First-principles data

At the HSE level, MgMnO3 in Cmcm (remark: not the ground state) shows a calculated band gap of 2.8 eV.
At the HSE level, Cs4CuRbSb2 in R-3m, rhombohedral (+2% [1-100] uniaxial strain) shows a calculated band gap of 1.1 eV.